Calculations on Pb3SnSe4 (P4/mmm) with DFT-LDA yield an E_f of -0.48 eV/atom.
Calculations on CsLuTi2O6 (Amm2) with MACE-MPA-0 (machine-learned potential) yield an E_f of -3.01 eV/atom.